Simulation summary

A gain peak (mostly the symmetric C-H stretch of CH3 bonded to C) in the infrared difference spectrum (after less before, reacting groups only, field normal to the surface, 20 cm-1 line width) of the step O-H* + Ru(EtCp)(dmpd) → O-Ru(dmpd)* + EtCpH (dmpd = 2,4-dimethylpentadienyl) on OH-terminated α-cristobalite SiO2(101) with 4.9 single Si-OH groups per nm² (1.6 nm² cell) was studied in r2SCAN+rVV10 (remark: such values missed their lab check in r2SCAN+rVV10; the product may have lower forms), where its harmonic wavenumber equals 3008 cm-1.
The H–H complex (H_i–H_i) in hafnia (space group Pca2_1, no. 29) (charge -2, C1 symmetry, local vibrational mode: the 3rd highest of 6) was studied in HSE06 at r2SCAN's lattice, where its harmonic wavenumber (96-site cell, one k-point) equals 1403 cm-1.
Within GGA-PBEsol, the band of the scissor of NH2 bonded to Hf (mixed with the scissor of NH2 bonded to Hf and Si; scissor of NH2 bonded to Si; 2 modes per cell) at the reacting site before the step N-HfCl(NH2)2* + NH3 → N-Hf(NH2)3* + HCl (earlier: HfCl4 binds at N-H and loses Cl as HCl, then NH3 replaces the grafted group's Cl with NH2, releasing HCl (twice)) on β-phase Si3N4 (0001) surface with areal densities of 6.0 NH2/nm² and 6.0 NH/nm² (1.5 nm² cell) (remark: such values missed their lab check in r2SCAN+rVV10) is found to have a harmonic wavenumber (intensity-weighted mean) of 1470 cm-1.